Crystal; Space group; Functional; Absorptive part of the interband relative permittivity at 0.5 eV; Absorptive part of the interband relative permittivity at 0.75 eV; Absorptive part of the interband relative permittivity at 1 eV; Absorptive part of the interband relative permittivity at 1.25 eV; Absorptive part of the interband relative permittivity at 1.5 eV; Absorptive part of the interband relative permittivity at 2 eV
V6CoAl; Pm-3; r²SCAN; 103; 57; 76; 67; 46; 33